Calculated properties

crystal, space group, system, theory, result
MoSSe, -, "Cl substituting for Se in a sheet, 12.5% Cl", DFT (LDA), total spin magnetic moment of the cell 0.968 μB; maximum spin magnetic moment on a single atom 0.593 μB
MgZnCl₄, "C2/m, monoclinic", -, SevenNet-0+D3(BJ) (machine-learned potential), E_f -1.65 eV/atom